Crystal, System, Method, Remark, Result
the reaction MoCp2Cl2* + H* → MoCpCl2* + CpH* on Mo(110), -, RPBE//rev-vdW-DF2, "the barrier may be far too high, as the path may not begin at the reactant's lowest pose; only an estimate, as no saddle converged; further bonds break past the saddle", activation barrier from the separately adsorbed reactants 0.92 eV
clean Ge(001)-(2×1), "reaction SnH4(g) → SnH3* + H* (dissociative adsorption) at the two atoms of one dimer (bare Ge and bare Ge), 2.56 nm² cell", rev-vdW-DF2//r²SCAN+rVV10, not checked against measurements, adsorption energy before reaction (negative if bound) -0.41 eV; reaction energy (from the separated reactants to the product) -1.54 eV